Calculated properties

gaseous Mo(NH2)2, name: diamidomolybdenum by binary-encounter-Bethe (BEB) theory on G0W0 levels//ωB97X-D3(BJ) (remark: not checked against measurements) -> total electron ionization cross section at 8 eV 0.0946 Å², total electron ionization cross section at 10 eV 0.856 Å², total electron ionization cross section at 12 eV 2.06 Å², total electron ionization cross section at 15 eV 3.86 Å², total electron ionization cross section at 20 eV 6.56 Å², total electron ionization cross section at 30 eV 9.86 Å²
gaseous TiH(iPr)3, name: hydridotriisopropyltitanium by G0W0@ωB97X-D3(BJ)//ωB97X-D3(BJ) (remark: not checked against measurements) -> EB of occupied level 13 (numbered from the HOMO, degenerate levels grouped) 22.2 eV, EB of occupied level 14 (numbered from the HOMO, degenerate levels grouped) 24.4 eV
HBr adsorbed on AlN(10-10), with one NH2 on each top Al and one H on each top N, coverage 1.08 per nm², reacted: split into Br (unbound) and H (on N), 1 Br-H bond opened by HSE06-D3//r2SCAN+rVV10 (remark: not checked against measurements; other products may be lower) -> adsorption energy of the reacted state relative to the gas-phase molecule (negative if exothermic) -1.79 eV
bare Pt(111), C atom (in C2H5Zn; bonded to 2 H, C and Zn) of the adsorbed product of the step ZnEt2 → ZnEt* + Et*, coverage 0.94 per nm² by PBEsol ΔSCF on r2SCAN+rVV10 geometries (remark: not checked against measurements; the program warned about the relaxation's electronic state; the product may have lower forms) -> core-level C 1s binding-energy shift (relative to C bonded to 2 H, C and Zn in gaseous ZnEt2, after adding the adsorbate-free surface's work function) -0.93 eV